DFT (r2SCAN) gives Al20EuV2 (space group Fd-3m) a saturation magnetic polarisation Js of 0.20 T and a spin polarisation P(EF) of 11 %.